First-principles data

cesium indium fluoride Cs₃InF₄ (R3m); EV93; reciprocal of the direction-averaged inverse hole effective mass: 3.306 m_0